Computed values

Compound	System	Theory	Conduction band minimum below the vacuum level [eV]
GeSe (germanium monoselenide)	two-dimensional crystal	r²SCAN	3.26